Calculations on tetragonal (P42/nmc) ZrO2 with Y on 12.5% of the cation sites and compensating vacancies on 3.12% of the O sites, with the dopants clustered on neighbouring sites (no applied stress or strain, modeled with a Zr$_{28}$Y$_4$O$_{62}$ cell) with r2SCAN+rVV10 yield an effective number of nearest neighbors of Y of 7.6, a mean bond length at Y sites of 2.318 Å, an effective number of nearest neighbors of Zr of 6.8, a mean bond length at Zr sites of 2.158 Å, an effective number of nearest neighbors of O of 3.5 and a mean bond length at O sites of 2.173 Å.
With r2SCAN+rVV10, we obtain for ZrO$_2$ with the monoclinic P21/c structure, Y acceptors on 6.25% of the cation sublattice, O-site vacancies (1.56%) providing charge compensation (epitaxial constraint: polar phase (111), biaxial strain +3%, orientation of lowest energy for this phase, 1 SQS, Zr$_{30}$Y$_2$O$_{63}$) an effective number of nearest neighbors of Y of 6.8, a mean bond length at Y sites of 2.273 Å, an effective number of nearest neighbors of Zr of 6.6, a mean bond length at Zr sites of 2.140 Å, an effective number of nearest neighbors of O of 3.4 and a mean bond length at O sites of 2.143 Å.
Calculations on vacancy-compensated Y-doped Pca2₁ Hf$_{0.5}$Zr$_{0.5}$O$_2$, Y on 6.25% of cation sites and vacancies on 1.56% of O sites ((111) layer biaxially strained by -2%, one Hf$_{15}$Zr$_{15}$Y$_2$O$_{63}$ quasirandom cell, no configurational averaging) with r2SCAN+rVV10 yield an effective number of nearest neighbors of Y of 6.4, a mean bond length at Y sites of 2.241 Å, an effective number of nearest neighbors of Hf of 6.7, a mean bond length at Hf sites of 2.117 Å, an effective number of nearest neighbors of Zr of 6.6 and a mean bond length at Zr sites of 2.129 Å.
With r2SCAN+rVV10, we obtain for HfO$_2$:Y,Gd (antipolar Pbca, Y = 3.12% of cations, Gd = 3.12% of cations, compensating V_O = 1.56% of O sites) (stress-free, Hf$_{30}$YGdO$_{63}$ SQS supercell, one configuration) an effective number of nearest neighbors of Y of 6.8, a mean bond length at Y sites of 2.261 Å, an effective number of nearest neighbors of Hf of 6.7, a mean bond length at Hf sites of 2.132 Å, an effective number of nearest neighbors of Gd of 6.0 and a mean bond length at Gd sites of 2.285 Å.
With r2SCAN+rVV10, we obtain for antipolar Pbca ZrO$_2$ co-doped with 12.5% Y on the cation sublattice and 6.25% F on the anion sublattice (stress-free, Zr$_{28}$Y$_4$O$_{60}$F$_4$ SQS supercell, one configuration) an effective number of nearest neighbors of Y of 6.9, a mean bond length at Y sites of 2.269 Å, an effective number of nearest neighbors of Zr of 6.8, a mean bond length at Zr sites of 2.148 Å, an effective number of nearest neighbors of O of 3.4 and a mean bond length at O sites of 2.153 Å.
Calculations on t-HfO$_2$:Y (P42/nmc) with 6.25% Y on the cation sublattice and 1.56% charge-compensating V_O on the O sublattice (epitaxial constraint: polar phase (001), biaxial strain +2%, orientation of lowest energy for this phase, 1 SQS, Hf$_{30}$Y$_2$O$_{63}$) with r2SCAN+rVV10 (remark: the tetragonal cell is distorted, and is tetragonal only on average) yield an effective number of nearest neighbors of Y of 7.4, a mean bond length at Y sites of 2.331 Å, an effective number of nearest neighbors of Hf of 6.2, a mean bond length at Hf sites of 2.117 Å, an effective number of nearest neighbors of O of 3.2 and a mean bond length at O sites of 2.126 Å.
Calculations on ZrO$_2$:Y,Ti (antipolar Pbca, Y = 6.25% of cations, Ti = 3.12% of cations, compensating V_O = 1.56% of O sites) (stress-free, Zr$_{29}$Y$_2$TiO$_{63}$ SQS supercell, one configuration) with r2SCAN+rVV10 yield an effective number of nearest neighbors of Y of 6.8, a mean bond length at Y sites of 2.272 Å, an effective number of nearest neighbors of Zr of 6.7, a mean bond length at Zr sites of 2.144 Å, an effective number of nearest neighbors of Ti of 5.5 and a mean bond length at Ti sites of 1.966 Å.
With r2SCAN+rVV10, we obtain for polar orthorhombic (Pca21) HfO2 with Y on 12.5% of the cation sites, Ti on 6.25% of the cation sites and compensating vacancies on 3.12% of the O sites (stress-free, one quasi-random Hf26Y4Ti2O62 cell) (remark: the polar phase is strongly distorted) an effective number of nearest neighbors of Y of 6.8, a mean bond length at Y sites of 2.280 Å, an effective number of nearest neighbors of Hf of 6.6, a mean bond length at Hf sites of 2.128 Å, an effective number of nearest neighbors of Ti of 5.4 and a mean bond length at Ti sites of 1.958 Å.
Calculations on antipolar orthorhombic (Pbca) Hf0.5Zr0.5O2 with Y on 6.25% of the cation sites, compensating vacancies on 1.56% of the O sites and uncompensated vacancies on 3.12% of the O sites (stress-free, one quasi-random Hf15Zr15Y2O61 cell) with r2SCAN+rVV10 yield an effective number of nearest neighbors of Y of 5.9, a mean bond length at Y sites of 2.250 Å, an effective number of nearest neighbors of Hf of 6.6, a mean bond length at Hf sites of 2.130 Å, an effective number of nearest neighbors of Zr of 6.4 and a mean bond length at Zr sites of 2.141 Å.
With r2SCAN+rVV10, we obtain for tetragonal (P42/nmc) Hf0.5Zr0.5O2 with Y on 12.5% of the cation sites and compensating vacancies on 3.12% of the O sites (clamped to the polar phase's (111) plane at -2% biaxial strain, in its own lowest orientation, one quasi-random Hf14Zr14Y4O62 cell) an effective number of nearest neighbors of Y of 7.7, a mean bond length at Y sites of 2.314 Å, an effective number of nearest neighbors of Hf of 6.6, a mean bond length at Hf sites of 2.132 Å, an effective number of nearest neighbors of Zr of 6.9 and a mean bond length at Zr sites of 2.154 Å.
Calculations on perovskite CaTiO3 with 1 Y for Ca and 1 Al for Ti in 8 formula units (one quasi-random cell, stress-free, space group P1) with r2SCAN+rVV10 (remark: not checked against measurements) yield an effective number of neighbours coordinating yttrium of 7.7, a maximum deviation of yttrium from its ideal crystallographic position of 0.36 Å, an average distance from Ti to its bonded neighbors of 1.950 Å, a shortest bond distance involving titanium of 1.903 Å, an effective number of neighbours coordinating titanium of 6 and a maximum deviation of titanium from its ideal crystallographic position of 0.05 Å.
Calculations on tetragonal P42/nmc ZrO$_2$ with Y and Ta substituting 3.12% and 3.12% of the cations, respectively (stress-free, Zr$_{30}$YTaO$_{64}$ SQS supercell, one configuration) with r2SCAN+rVV10 yield an effective number of nearest neighbors of Y of 7.7, a mean bond length at Y sites of 2.297 Å, an effective number of nearest neighbors of Zr of 6.7, a mean bond length at Zr sites of 2.155 Å, an effective number of nearest neighbors of Ta of 4.4 and a mean bond length at Ta sites of 1.937 Å.
With r2SCAN+rVV10, we obtain for anatase TiO2 with 2 Y for Ti and 2 interstitial Li in 8 formula units (lowest arrangement found, stress-free, space group P-1) (remark: not checked against measurements; the anatase cell is partly reconstructed) an effective number of neighbours coordinating yttrium of 6.7, a maximum deviation of yttrium from its ideal crystallographic position of 0.65 Å, a maximum deviation of oxygen from its ideal crystallographic position of 1.01 Å, an average distance from Li to its bonded neighbors of 1.912 Å, a shortest bond distance involving lithium of 1.872 Å and an effective number of neighbours coordinating lithium of 5.
Calculations on antipolar orthorhombic (Pbca) ZrO2 with Y on 12.5% of the cation sites and Ta on 12.5% of the cation sites (stress-free, one quasi-random Zr24Y4Ta4O64 cell) with r2SCAN+rVV10 yield an effective number of nearest neighbors of Y of 6.8, a mean bond length at Y sites of 2.261 Å, an effective number of nearest neighbors of Zr of 6.8, a mean bond length at Zr sites of 2.150 Å, an effective number of nearest neighbors of Ta of 6.7 and a mean bond length at Ta sites of 2.048 Å.
With r2SCAN+rVV10, we obtain for t-HfO$_2$ (space group P42/nmc) co-doped with 3.12% Y and 3.12% Sc on cation sites plus 1.56% compensating V_O per O site (stress-free, Hf$_{30}$YScO$_{63}$ SQS supercell, one configuration) (remark: the tetragonal cell is distorted, and is tetragonal only on average) an effective number of nearest neighbors of Y of 7.6, a mean bond length at Y sites of 2.318 Å, an effective number of nearest neighbors of Hf of 6.6, a mean bond length at Hf sites of 2.134 Å, an effective number of nearest neighbors of Sc of 5.6 and a mean bond length at Sc sites of 2.116 Å.
With r2SCAN+rVV10, we obtain for (Y, Nb) co-doped monoclinic ZrO$_2$ (P21/c) with 12.5% Y and 12.5% Nb on the cation sites (stress-free, Zr$_{24}$Y$_4$Nb$_4$O$_{64}$ SQS supercell, one configuration) an effective number of nearest neighbors of Y of 6.7, a mean bond length at Y sites of 2.249 Å, an effective number of nearest neighbors of Zr of 6.7, a mean bond length at Zr sites of 2.143 Å, an effective number of nearest neighbors of Nb of 6.4 and a mean bond length at Nb sites of 2.042 Å.
Calculations on antipolar orthorhombic (Pbca) Hf0.5Zr0.5O2 with Y on 12.5% of the cation sites, Ce on 6.25% of the cation sites and compensating vacancies on 3.12% of the O sites (stress-free, one quasi-random Hf13Zr13Y4Ce2O62 cell) with r2SCAN+rVV10 yield an effective number of nearest neighbors of Y of 6.7, a mean bond length at Y sites of 2.277 Å, an effective number of nearest neighbors of Hf of 6.7, a mean bond length at Hf sites of 2.130 Å, an effective number of nearest neighbors of Zr of 6.6 and a mean bond length at Zr sites of 2.145 Å.
With r2SCAN+rVV10, we obtain for tetragonal P42/nmc Hf$_{0.5}$Zr$_{0.5}$O$_2$ with Y and W substituting 12.5% and 6.25% of the cations, respectively (stress-free, Hf$_{13}$Zr$_{13}$Y$_4$W$_2$O$_{64}$ SQS supercell, one configuration) (remark: the tetragonal cell is distorted, and is tetragonal only on average) an effective number of nearest neighbors of Y of 7.4, a mean bond length at Y sites of 2.307 Å, an effective number of nearest neighbors of Hf of 6.2, a mean bond length at Hf sites of 2.112 Å, an effective number of nearest neighbors of Zr of 6.7 and a mean bond length at Zr sites of 2.159 Å.
With r2SCAN+rVV10, we obtain for t-ZrO$_2$ (space group P42/nmc) co-doped with 6.25% Y and 3.12% Ce on cation sites plus 1.56% compensating V_O per O site (stress-free, Zr$_{29}$Y$_2$CeO$_{63}$ SQS supercell, one configuration) an effective number of nearest neighbors of Y of 7.8, a mean bond length at Y sites of 2.316 Å, an effective number of nearest neighbors of Zr of 6.7, a mean bond length at Zr sites of 2.157 Å, an effective number of nearest neighbors of Ce of 7.8 and a mean bond length at Ce sites of 2.317 Å.
Calculations on Pca2_1 ZrO$_2$:(Y,Si) with 6.25% Y and 3.12% Si on the cation sublattice and 1.56% charge-compensating V_O on the O sublattice (stress-free, Zr$_{29}$Y$_2$SiO$_{63}$ SQS supercell, one configuration) with r2SCAN+rVV10 yield an effective number of nearest neighbors of Y of 6.7, a mean bond length at Y sites of 2.265 Å, an effective number of nearest neighbors of Zr of 6.5, a mean bond length at Zr sites of 2.139 Å, an effective number of nearest neighbors of Si of 4.0 and a mean bond length at Si sites of 1.679 Å.
With r2SCAN+rVV10, we obtain for antipolar orthorhombic (Pbca) Hf0.5Zr0.5O2 with Y on 18.8% of the cation sites and compensating vacancies on 4.69% of the O sites (stress-free, one quasi-random Hf13Zr13Y6O61 cell) (remark: the antipolar phase is strongly distorted; a more distorted form of the stress-free antipolar phase is lower) an effective number of nearest neighbors of Y of 6.6, a mean bond length at Y sites of 2.290 Å, an effective number of nearest neighbors of Hf of 6.5, a mean bond length at Hf sites of 2.128 Å, an effective number of nearest neighbors of Zr of 6.6 and a mean bond length at Zr sites of 2.141 Å.
Calculations on tetragonal (P42/nmc) Hf0.5Zr0.5O2 with Y on 6.25% of the cation sites and compensating vacancies on 1.56% of the O sites (stress-free, one quasi-random Hf15Zr15Y2O63 cell) with r2SCAN+rVV10 yield an effective number of nearest neighbors of Y of 7.7, a mean bond length at Y sites of 2.313 Å, an effective number of nearest neighbors of Hf of 6.6, a mean bond length at Hf sites of 2.138 Å, an effective number of nearest neighbors of Zr of 6.9 and a mean bond length at Zr sites of 2.162 Å.
Calculations on t-ZrO$_2$ (space group P42/nmc) co-doped with 6.25% Y and 6.25% Gd on cation sites plus 3.12% compensating V_O per O site (stress-free, Zr$_{28}$Y$_2$Gd$_2$O$_{62}$ SQS supercell, one configuration) with r2SCAN+rVV10 yield an effective number of nearest neighbors of Y of 7.6, a mean bond length at Y sites of 2.312 Å, an effective number of nearest neighbors of Zr of 6.7, a mean bond length at Zr sites of 2.154 Å, an effective number of nearest neighbors of Gd of 7.9 and a mean bond length at Gd sites of 2.377 Å.
Calculations on t-HfO$_2$ (space group P42/nmc) co-doped with 12.5% Y and 6.25% Si on cation sites plus 3.12% compensating V_O per O site (stress-free, Hf$_{26}$Y$_4$Si$_2$O$_{62}$ SQS supercell, one configuration) with r2SCAN+rVV10 yield an effective number of nearest neighbors of Y of 7.4, a mean bond length at Y sites of 2.303 Å, an effective number of nearest neighbors of Hf of 6.6, a mean bond length at Hf sites of 2.133 Å, an effective number of nearest neighbors of Si of 4.0 and a mean bond length at Si sites of 1.646 Å.
With r2SCAN+rVV10, we obtain for ZrO$_2$ with the monoclinic P21/c structure, Y acceptors on 12.5% of the cation sublattice, O-site vacancies (3.12%) providing charge compensation (stress-free, Zr$_{28}$Y$_4$O$_{62}$ SQS supercell, one configuration) an effective number of nearest neighbors of Y of 6.6, a mean bond length at Y sites of 2.277 Å, an effective number of nearest neighbors of Zr of 6.5, a mean bond length at Zr sites of 2.136 Å, an effective number of nearest neighbors of O of 3.4 and a mean bond length at O sites of 2.148 Å.
Calculations on (Y, Ta) co-doped monoclinic HfO$_2$ (P21/c) with 6.25% Y and 6.25% Ta on the cation sites (epitaxial constraint: polar phase (001), biaxial strain +2%, orientation of lowest energy for this phase, 1 SQS, Hf$_{28}$Y$_2$Ta$_2$O$_{64}$) with r2SCAN+rVV10 yield an effective number of nearest neighbors of Y of 6.7, a mean bond length at Y sites of 2.244 Å, an effective number of nearest neighbors of Hf of 6.7, a mean bond length at Hf sites of 2.124 Å, an effective number of nearest neighbors of Ta of 6.5 and a mean bond length at Ta sites of 2.040 Å.
With r2SCAN+rVV10, we obtain for Hf$_{0.5}$Zr$_{0.5}$O$_2$:Y,Gd (P21/c monoclinic), Y on 3.12% and Gd on 3.12% of cation sites, compensating vacancies on 1.56% of O sites (stress-free, Hf$_{15}$Zr$_{15}$YGdO$_{63}$ SQS supercell, one configuration) an effective number of nearest neighbors of Y of 6.8, a mean bond length at Y sites of 2.271 Å, an effective number of nearest neighbors of Hf of 6.6, a mean bond length at Hf sites of 2.123 Å, an effective number of nearest neighbors of Zr of 6.6 and a mean bond length at Zr sites of 2.138 Å.
Calculations on yttrium and niobium co-doped o-HfO$_2$ (Pbcn), dopant contents 12.5% Y and 12.5% Nb of cation sites (stress-free, Hf$_{24}$Y$_4$Nb$_4$O$_{64}$ SQS supercell, one configuration) with r2SCAN+rVV10 yield an effective number of nearest neighbors of Y of 5.8, a mean bond length at Y sites of 2.222 Å, an effective number of nearest neighbors of Hf of 5.8, a mean bond length at Hf sites of 2.081 Å, an effective number of nearest neighbors of Nb of 5.5 and a mean bond length at Nb sites of 1.976 Å.
Calculations on the antipolar Pbca phase of HfO$_2$ with Y substituted on 6.25% of the cation sites and 1.56% of the O sites vacant for charge compensation (stress-free, Hf$_{30}$Y$_2$O$_{63}$ SQS supercell, one configuration) with r2SCAN+rVV10 yield an effective number of nearest neighbors of Y of 6.9, a mean bond length at Y sites of 2.282 Å, an effective number of nearest neighbors of Hf of 6.7, a mean bond length at Hf sites of 2.127 Å, an effective number of nearest neighbors of O of 3.4 and a mean bond length at O sites of 2.132 Å.
With r2SCAN+rVV10, we obtain for t-ZrO$_2$ (space group P42/nmc) co-doped with 6.25% Y and 6.25% Sc on cation sites plus 3.12% compensating V_O per O site (stress-free, Zr$_{28}$Y$_2$Sc$_2$O$_{62}$ SQS supercell, one configuration) an effective number of nearest neighbors of Y of 7.9, a mean bond length at Y sites of 2.319 Å, an effective number of nearest neighbors of Zr of 6.9, a mean bond length at Zr sites of 2.158 Å, an effective number of nearest neighbors of Sc of 6.3 and a mean bond length at Sc sites of 2.161 Å.
With r2SCAN+rVV10, we obtain for polar orthorhombic (Pca21) HfO2 with Y on 3.12% of the cation sites and Ta on 3.12% of the cation sites (stress-free, one quasi-random Hf30YTaO64 cell) an effective number of nearest neighbors of Y of 6.8, a mean bond length at Y sites of 2.255 Å, an effective number of nearest neighbors of Hf of 6.8, a mean bond length at Hf sites of 2.131 Å, an effective number of nearest neighbors of Ta of 6.6 and a mean bond length at Ta sites of 2.046 Å.
With r2SCAN+rVV10, we obtain for monoclinic (P21/c) HfO2 with Y on 6.25% of the cation sites and Nb on 6.25% of the cation sites (stress-free, one quasi-random Hf28Y2Nb2O64 cell) an effective number of nearest neighbors of Y of 6.7, a mean bond length at Y sites of 2.246 Å, an effective number of nearest neighbors of Hf of 6.7, a mean bond length at Hf sites of 2.127 Å, an effective number of nearest neighbors of Nb of 6.5 and a mean bond length at Nb sites of 2.043 Å.